{"compound": "alpha-quartz SiO2", "space_group": "P3221", "system": "Sn on Si's site next to interstitial O, charge +1, spin 1/2, about C1 symmetry, nucleus: Si with 4 O at 1.60 to 1.62 Å, 4.33 Å from the atom with the most spin", "method": "r2SCAN on HSE06 geometries", "Voronoi atomic spin population ρ [electrons]": 0.000}
{"compound": "diamond cubic elemental silicon", "space_group": "Fd-3m, no. 227", "system": "gold on a lattice site next to carbon on a lattice site, charge -1, spin 1, about C3v symmetry, nucleus: Si with 4 Si at 2.35 to 2.37 Å, 3.82 Å from the atom with the most spin, mean of 6 alike", "method": "PBEsol on HSE06 geometries", "Voronoi atomic spin population ρ [electrons]": 0.044}
{"compound": "beta-trisilicon tetranitride", "space_group": "P63/m, no. 176", "system": "arsenic dopant on a nitrogen site, charge -3, spin 1/2, on the N site with 3 Si at a mean 1.74 Å, about C1 symmetry, nucleus: Si with 4 N at 1.75 to 1.79 Å, 2.63 Å from the atom with the most spin", "method": "PBEsol on HSE06 geometries", "remark": "this charge is never the stable one", "Voronoi atomic spin population ρ [electrons]": 0.032}
{"compound": "3C-SiC", "space_group": "F-43m", "system": "interstitial N, 3C polytype, charge 0, spin 1/2, about C2v symmetry, nucleus: Si with 4 C at 1.88 to 1.89 Å, 3.1 Å from the atom with the most spin, mean of 2 alike", "method": "r2SCAN on HSE06 geometries", "Voronoi atomic spin population ρ [electrons]": 0.001}
{"compound": "monoclinic hafnium dioxide", "system": "arsenic dopant on a hafnium site, charge -2, spin 1/2, about C1 symmetry, nucleus: Hf with 7 O at 1.96 to 2.27 Å, 3.29 Å from the atom with the most spin", "method": "HSE06", "remark": "this charge is never the stable one", "Voronoi atomic spin population ρ [electrons]": 0.004, "Nd↑ − Nd↓ in the atom's PAW sphere [electrons]": 0.004}
{"compound": "zinc-blende SiGe", "space_group": "F-43m", "system": "vacancy of Ge next to a vacancy of Si, an ordered alloy, charge -3, spin 1/2, about C1 symmetry, nucleus: Ge with 3 Si at 2.43 to 2.45 Å, 3.3 Å from the atom with the most spin", "method": "HSE06", "remark": "sensitive to the k-mesh", "Voronoi atomic spin population ρ [electrons]": 0.043, "s contribution to the site's PAW-sphere spin magnetisation [electrons]": 0.012, "spin-up minus spin-down p occupation in the atom's PAW sphere [electrons]": 0.011, "Nd↑ − Nd↓ in the atom's PAW sphere [electrons]": 0.003}